Simulation summary

Ac1 Br1 N2 O6 in C2/c
functional: r2SCAN
ΔE_f: -1.2 eV/atom

Ba2 Ga3 Sr2 in C2/m
functional: r2SCAN
ΔE_f: -0.3 eV/atom

Be2 Cd1 Zr2 in Cmmm
functional: r2SCAN
ΔE_f: -0.2 eV/atom

MgAuF6 in R-3
functional: r2SCAN
ΔE_f: -2.1 eV/atom

Se2 Te3 Y6 Zn1 in C2/m
functional: r2SCAN+rVV10
ΔE_f: -1.6 eV/atom

As2 C3 Zr5 in R-3m
functional: r2SCAN
ΔE_f: -1.1 eV/atom

HfCuIn in Cmcm
functional: r2SCAN
ΔE_f: -0.2 eV/atom

Ac1 Ir1 Ru1 Si2 in I-4m2
functional: r2SCAN
ΔE_f: -1.0 eV/atom

Cr1 Ga1 Rh6 in P4/mmm
functional: r2SCAN
ΔE_f: -0.2 eV/atom

4BS (tetrabasic lead sulphate)
functional: r2SCAN
ΔE_f: -1.4 eV/atom
experiment: formation enthalpy = -1814 kJ/mol

BaGe2 in P4332
functional: r2SCAN
ΔE_f: -0.6 eV/atom

Ir1 Ni2 Pt2 Rh2 in C2/m
functional: r2SCAN
ΔE_f: 0.0 eV/atom

Ir1 Ni1 O6 Sb1 in P4_2nm
functional: r2SCAN+U
ΔE_f: -1.3 eV/atom

Na2FePdO4 in P2/m
functional: r2SCAN+U
ΔE_f: -1.4 eV/atom

Ge3 Ni12 Ti1 in P4/mmm
functional: r2SCAN
ΔE_f: -0.3 eV/atom

Ag1 Br5 Mn1 Tl2 in Cmc2_1
functional: r2SCAN+U+rVV10
ΔE_f: -0.9 eV/atom

Au1 Cs4 Se1 in I4_1/amd
functional: r2SCAN
ΔE_f: -0.7 eV/atom

Ga2 Ho3 in I4/mcm
functional: r2SCAN
ΔE_f: -0.7 eV/atom

Cr1 K2 S3 in C2/c
functional: r2SCAN+rVV10
ΔE_f: -1.2 eV/atom

Cs4 Mo5 O22 P2 in C222_1
functional: r2SCAN
ΔE_f: -2.3 eV/atom

ordered Cs1.5Rb0.5CdPb in Pm
functional: r2SCAN
ΔE_f: -0.3 eV/atom

SrSeO3 in P21/c
functional: r2SCAN
ΔE_f: -2.0 eV/atom
experiment: SrSeO3 (phase not stated): formation enthalpy = -2.172 eV/atom (298 K)

N3 Sc2 Zr1 in P-3m1
functional: r2SCAN
ΔE_f: -2.1 eV/atom

Ag1 Au2 Nb1 in P4/mmm
functional: r2SCAN
ΔE_f: -0.1 eV/atom

Sc2Fe5AlB2 in P4/mbm
functional: r2SCAN
ΔE_f: -0.2 eV/atom

La3 Si5 in Cmcm
functional: r2SCAN
ΔE_f: -0.7 eV/atom

Ag2 Cl6 Cu1 Zn1 in P1
functional: r2SCAN
ΔE_f: -0.8 eV/atom

BaZn2SnCl8 in P-3
functional: r2SCAN+rVV10
ΔE_f: -1.7 eV/atom

Pa5CN4 in Immm
functional: r2SCAN
ΔE_f: -1.6 eV/atom

S1 Sc6 Se2 Te3 in C2/m
functional: r2SCAN
ΔE_f: -1.6 eV/atom

Rb2LiGaAs2 in Ibam
functional: r2SCAN+rVV10
ΔE_f: -0.7 eV/atom

CoNi14Ru in Amm2
functional: r2SCAN
ΔE_f: 0.0 eV/atom